DFT results

Compound, Symmetry, System, Theory, WF [eV]
(0001) rhombohedral MnPt2Al4 surface, "R-3m, rhombohedral", 13.5 Å thick, BEEF-vdW, 4.55